Calculated properties

r²SCAN+U gives Mg3V2O5 in P21/m a calculated band gap of 2.52 eV. r2SCAN meta-GGA predicts that TmSc3O6 in F-43m, no. 216 has a crystallographic density D_x of 5.25 g/cc and an E_hull (compound itself excluded from the hull) of 219 meV/atom. r2SCAN meta-GGA gives Fe2NiSn3 in Cmmm, no. 65 a calculated band gap of 0.00 eV. r2SCAN meta-GGA predicts that YFeSiO5 in C2/c, no. 15 has a calculated band gap of 1.23 eV. r²SCAN+U gives Cu3VO6 in Cmc21, no. 36 a spin-spiral stabilization energy relative to the most stable collinear configuration of 0.0 meV per magnetic atom, a share of the cost of twisting the spins removed by exchange frustration of 100 %, a canting angle from collinear alignment of the spin spiral's closest spins that rotate relative to each other of 0.00 ° and a spin-spiral twist rate q of 0 ° per nm. r²SCAN+U gives Zn3Mn5O8 in R-3m, no. 166 a modulus of elasticity in shear of 66 GPa and an E-modulus of 175 GPa. r²SCAN+rVV10 gives strontium triarsenide (SrAs3) in C2/m, no. 12 a B_0 of 45 GPa. r²SCAN+rVV10 predicts that the (0001) CsZr3F13 surface in R-3m, no. 166 has a surface energy per unit area of 0.22 J m⁻². r²SCAN+rVV10 gives SmBiMoO5 in P-1 an average volume per atom of 15.4 A^3/atom. When Ca2SiO4 (phase not stated) is measured, the formation enthalpy is -538 kcal/mol (298 K). r2SCAN meta-GGA predicts that Ca2SiO4 in P212121 has a heat of formation of -3.29 eV atom⁻¹. r2SCAN meta-GGA predicts that Zr4CoPd4Sn4 in P-43m, no. 215 has a B_0 of 132 GPa. r²SCAN+rVV10 gives Y2Mn2Te5 in P63/mmc, no. 194 an average volume per atom of 32.7 A^3/atom. r²SCAN+U gives LiCrB2O5(OH) in P-1, no. 2 a heat of formation of -2.20 eV atom⁻¹. r2SCAN meta-GGA predicts that Li6TiSi in Pmn21 has an average volume per atom of 19.6 A^3/atom. HSE06 hybrid DFT gives palladium(II) disulfate (PdS2O7) in P21/c, no. 14 a calculated band gap of 2.09 eV. r2SCAN meta-GGA gives InThMo2N5 in P3 an average volume per atom of 12.7 A^3/atom. r2SCAN meta-GGA gives TaW2Ge in Ama2, no. 40 a magnetic moment of 0.00 μB/atom. HSE06 with spin-orbit coupling gives PdSiS3 in Pmma a calculated band gap of 2.07 eV. r2SCAN meta-GGA predicts that Sc2Ag3Ge3 in Amm2, no. 38 has an average volume per atom of 20.3 A^3/atom. r²SCANh gives K2Cu3O4 in C2/m, no. 12 a magnetic moment of 0.00 μB/atom. r2SCAN meta-GGA gives CaMgFeTe3 in Pm a heat of formation of -0.91 eV atom⁻¹. PET-MAD, harmonic, on a structure that the potential relaxed and DFT didn't gives Ge2Si3Se5 in C222, no. 21 a frequency of the softest zone-centre optic mode with a machine-learning interatomic potential (negative when imaginary) of -9 cm^-1, a ML-potential frequency of the top Gamma-point phonon excluding the LO shift of 528 cm^-1, a phonon ω_min over cell-doubling q (ML potential, < 0 if imaginary) of -9 cm^-1 and a phonon ω_max (MLIP) of 528 cm^-1. r2SCAN meta-GGA gives AcAuSn in F-43m, no. 216 a heat of formation of -0.88 eV atom⁻¹. r2SCAN meta-GGA gives In2IrO5 in C2/c a heat of formation of -1.39 eV atom⁻¹. HSE06 hybrid DFT predicts that V2SiO6 in P42/mnm, no. 136 has a calculated minimum direct band gap of 2.77 eV, a crystallographic density D_x of 4.64 g/cc and an E_hull (compound itself excluded from the hull) of 83 meV/atom. In experiments on CrF3 (R-3c), the formation enthalpy is -265.2 kcal/mol (298 K). r²SCAN+U predicts that chromium(III) fluoride (CrF3) in I4/mcm, no. 140 has a heat of formation of -3.02 eV atom⁻¹. derived from G0W0 from HSE06 predicts that cubic lead zirconate in Pm-3m, no. 221 has a G0W0 correction to the HSE06 band gap of 0.49 eV. r2SCAN meta-GGA predicts that Cu2ZrRuO6 in P1, no. 1 has a crystallographic density D_x of 6.09 g/cc, an E_hull (compound itself excluded from the hull) of 146 meV/atom and a cohesive energy per atom of 5.32 eV atom⁻¹. HSEsol predicts that CsK2LiGe4 in Pnma, no. 62 has a calculated band gap of 1.83 eV. r2SCAN meta-GGA gives Ta2NbCo9 in P-3m1 an average volume per atom of 11.9 A^3/atom. r2SCAN meta-GGA gives Sc2Ge in Pmma, no. 51 (remark: the magnetic order is undecided) a magnetic moment of 0.04 μB/atom. r²SCAN+rVV10 gives Fe4S3 in P4/nmm, no. 129 a maximum local moment m_max of 2.91 μB, a saturation magnetic polarisation J_s of 0.00 T, an abs(P(E_F)) of 0.00 % and a magnetic energy difference ΔE = E_other − E_FM (lowest-energy other order) of -194 meV per magnetic atom.